alpha-lithium boron nitride, at 5 GPa by PBEsol => change in volume -6.182 %
8H-zinc sulfide (space group P6₃mc, hexagonal), at 6 GPa by r2SCAN => change in volume -6.400 %
InAl2NP2 (space group P3m1), at 4 GPa by r2SCAN => change in volume -3.610 %
wurtzite aluminum phosphide (space group P6₃mc, hexagonal), at 0.5 GPa by r2SCAN => change in volume -0.542 %
HfPtSSe3 (space group P3m1), at 3 GPa by r2SCAN+D3(BJ) => change in volume -6.956 %
solid hydrogen peroxide (HO), at 2 GPa by HSE06+D3 => change in volume -7.677 %
silica (space group R32, rhombohedral), at 20 GPa by HSE06 => change in volume -25.15 %
CdZnS₂ (cadmium zinc sulfide) (space group P4̄m2, tetragonal), at 1 GPa by r2SCAN => change in volume -1.413 %
In₂GaP₃ (indium gallium phosphide) (space group I4̄m2, tetragonal), at 2 GPa by r2SCAN => change in volume -2.549 %
Al3BN2P2 (space group P-4m2), at 8 GPa by r2SCAN => change in volume -4.541 %
ScInAl₂N₄ (scandium indium aluminum nitride) (space group R3̄m, rhombohedral), at 2.5 GPa by r2SCAN => change in volume -1.037 %
Hf₂GaSb₃ (hafnium gallium antimonide) (space group P4̄m2, tetragonal), at 4.5 GPa by r2SCAN => change in volume -4.033 %
intermetallic Sc₂RuNi (space group P4/mmm, tetragonal), at 5 GPa by r2SCAN => change in volume -3.465 %
RuPb2 (space group I4/mcm), at 4.5 GPa by r2SCAN => change in volume -3.913 %
niobium disulfide (space group R3̄m, rhombohedral), at 1 GPa by r2SCAN+D3(BJ) => change in volume -2.208 %
CdHg₃ZnS₅ (cadmium mercury zinc sulfide) (space group R3m, rhombohedral), at 2 GPa by r2SCAN => change in volume -3.011 %
CdPb₂S₂Se (space group P3̄m1, trigonal), at 3 GPa by r2SCAN => change in volume -4.260 %
GaAl₃N₄ (gallium aluminum nitride) (space group R3m, rhombohedral), at 8 GPa by r2SCAN => change in volume -3.512 %
intermetallic Fe₂Co (space group I4/mmm, tetragonal), at 8 GPa by r2SCAN => change in volume -3.679 %
NiAs-type TiAs (space group P63/mmc), at 2 GPa by r2SCAN => change in volume -1.560 %
F₂Fe₂OSe₂Sr₂ (space group I4/mmm, tetragonal), at 4 GPa by r2SCAN => change in volume -4.981 %
Mg3Zn2S3Se2 (space group R3m), at 2 GPa by r2SCAN => change in volume -3.001 %
intermetallic WZnAl₂ (space group I4̄m2, tetragonal), at 5 GPa by r2SCAN => change in volume -2.884 %
indium phosphide (space group I4/m, tetragonal), at 0.5 GPa by PBEsol => change in volume -0.998 %
Mg₂HgZn₂O₅ (magnesium mercury zinc oxide) (space group R3m, rhombohedral), at 3 GPa by r2SCAN => change in volume -2.263 %
intermetallic Nb₂GaAl₃ (space group R3̄m, rhombohedral), at 6 GPa by r2SCAN => change in volume -3.619 %
Mg₄ZnO₅ (magnesium zinc oxide) (space group I4/mmm, tetragonal), at 6 GPa by r2SCAN => change in volume -3.155 %
InGa2Al3Sb6 (space group P3m1), at 2 GPa by HSE06 => change in volume -3.436 %
GaAl2N3 (space group P3m1), at 1.5 GPa by r2SCAN => change in volume -0.708 %
B₃N₂P (space group I4̄m2, tetragonal), at 10 GPa by r2SCAN => change in volume -3.349 %
ScAl₂N₃ (scandium aluminum nitride) (space group P3m1, trigonal), at 12 GPa by r2SCAN => change in volume -5.734 %
CoI₃ (cobalt iodide) (space group R3̄, rhombohedral), at 4.5 GPa by r2SCAN+rVV10 => change in volume -13.16 %